DFT results

In experiments on unstrained BiAsO4 (β, I41/a), the refractive index is 2.2 (at 589 nm, only one index listed).
Task: estimate the r2SCAN+D3(BJ)-ATM result for beta-bismuth arsenate (-1.5% (110) biaxial strain).
Answer: lowest zone-center optical phonon frequency (negative if imaginary) 80.33 cm^-1, mean electronic dielectric constant ε∞ 4.958 and n∞ (orientational average) 2.227

Task: estimate the SevenNet-0 (machine-learned potential) result for Cs2KCdF6 (No. 12).
Answer: lowest zone-center optical phonon frequency (negative if imaginary) -30.13 cm^-1